Computed values

Crystal & Case & Method & Remark & Hirshfeld atomic spin moment, Rh [Bohr magnetons] & Total spin moment M_tot [Bohr magnetons] \\
\hline
single Rh adatom on suspended graphene with a 555-777 divacancy (3 pentagons, 3 heptagons) & at the energy maximum along the penetration reaction coordinate & r2SCAN+rVV10 & the spin state depends on the k-mesh & 0.05 & 0.99 \\